DFT results

formula	symmetry	system	method	remark	absolute Seebeck coefficient S(T = 900 K) at doping level N = 1e+18 cm⁻³ [uV/K]	absolute Seebeck coefficient S(T = 900 K) at doping level N = 1e+19 cm⁻³ [uV/K]	absolute Seebeck coefficient S(T = 900 K) at doping level N = 1e+20 cm⁻³ [uV/K]	absolute Seebeck coefficient S(T = 900 K) at doping level N = 1e+21 cm⁻³ [uV/K]
VOF3	P21/c	hole-type charge carriers	r2SCAN with spin–orbit coupling	The holes are so heavy that they may hop rather than move in bands, which the calculation assumes	902	704	505	307